CsBiO2 (space group C2/c), on the lattice of RbBiO2 | PBE+D3(BJ) | theoretical band gap Eg 2.09 eV